compound	system	theory	remark	adsorption energy (negative if bound) [eV]
SiMe3(NMe2) adsorbed on amorphous Ta2O5 with 4.7 OH per nm²	0.79 intact molecules per nm²	ωB97M-V//r²SCAN+rVV10	not checked against measurements; one small patch, and a learned potential made the glass; the surface is metastable, as it has a lower form; at best metastable, as a reacted form is lower in r2SCAN+rVV10	-1.49